formula & symmetry & functional & result \\
\hline
MAX-phase V$_{2}$GaN & - & r2SCAN meta-GGA & elongation of the equilibrium shape 1.48; flatness of the equilibrium shape 1; share of the equilibrium shape on its main form of face 41 %; mean surface energy of the equilibrium shape 1.823 J/m²; formation energy of a 5 nm particle -0.692 eV per atom; sphericity of the equilibrium shape 0.93 \\
CaGeN & P4/nmm & r2SCAN+rVV10 & elongation of the equilibrium shape 1.43; flatness of the equilibrium shape 1; share of the equilibrium shape on its main form of face 54 %; mean surface energy of the equilibrium shape 0.85 J/m²; formation energy of a 5 nm particle -0.722 eV per atom; sphericity of the equilibrium shape 0.87 \\
wurtzite InN & - & r2SCAN meta-GGA & elongation of the equilibrium shape 1.23; flatness of the equilibrium shape 1; share of the equilibrium shape on its main form of face 36.8 %; mean surface energy of the equilibrium shape 1.61 J/m²; sphericity of the equilibrium shape 0.93 \\
D022 NbAl$_{3}$ & I4/mmm & r2SCAN+rVV10 & elongation of the equilibrium shape 1.07; flatness of the equilibrium shape 1; mean surface energy of the equilibrium shape 2.13 J/m²; formation energy of a 5 nm particle -0.207 eV per atom; sphericity of the equilibrium shape 0.93 \\
Ba2Ta2O7 & Cmcm & r2SCAN meta-GGA & elongation of the equilibrium shape 1.26; flatness of the equilibrium shape 1.96; share of the equilibrium shape on its main form of face 51 %; mean surface energy of the equilibrium shape 0.64 J/m²; formation energy of a 5 nm particle -3.205 eV per atom; sphericity of the equilibrium shape 0.80 \\
Sc4ZrN5 & Immm & r2SCAN meta-GGA & elongation of the equilibrium shape 1; flatness of the equilibrium shape 1; mean surface energy of the equilibrium shape 1.43 J/m²; formation energy of a 5 nm particle -2.015 eV per atom; sphericity of the equilibrium shape 0.81 \\
ThCu$_{2}$Ga$_{2}$ & P4/nmm & r2SCAN meta-GGA & elongation of the equilibrium shape 1.01; flatness of the equilibrium shape 1; share of the equilibrium shape on its main form of face 35 %; mean surface energy of the equilibrium shape 1.48 J/m²; formation energy of a 5 nm particle -0.276 eV per atom; sphericity of the equilibrium shape 0.96 \\
Co$_{2}$Pt$_{3}$ & I4/mmm & r2SCAN meta-GGA & elongation of the equilibrium shape 1; flatness of the equilibrium shape 1.22; mean surface energy of the equilibrium shape 1.84 J/m²; formation energy of a 5 nm particle 0.061 eV per atom; sphericity of the equilibrium shape 0.92 \\
ordered ZnTe$_{0.5}$S$_{0.5}$ & P$\bar{4}$m2 & r2SCAN+rVV10 & elongation of the equilibrium shape 1; flatness of the equilibrium shape 1.04; share of the equilibrium shape on its main form of face 69 %; mean surface energy of the equilibrium shape 0.452 J/m²; formation energy of a 5 nm particle -0.600 eV per atom; sphericity of the equilibrium shape 0.91 \\
Ti$_{5}$Mn$_{4}$Ag & P4/mmm & r2SCAN meta-GGA & elongation of the equilibrium shape 1; flatness of the equilibrium shape 1.38 \\
BaSn2P2 & R-3m & r2SCAN meta-GGA & elongation of the equilibrium shape 1; flatness of the equilibrium shape 1.62; share of the equilibrium shape on its main form of face 51 %; mean surface energy of the equilibrium shape 0.27 J/m²; formation energy of a 5 nm particle -0.518 eV per atom; sphericity of the equilibrium shape 0.82 \\
GdNi$_{4}$In & F$\bar{4}$3m & r2SCAN meta-GGA & elongation of the equilibrium shape 1; flatness of the equilibrium shape 1; mean surface energy of the equilibrium shape 1.677 J/m²; formation energy of a 5 nm particle -0.153 eV per atom; sphericity of the equilibrium shape 0.99 \\